Formula & Symmetry & Functional & Remark & Average volume per atom [Å^3/atom] \\
\hline
Cd$_6$Rh$_2$Pt intermetallic & No. 164 & r2SCAN meta-GGA & doubtful & 18 \\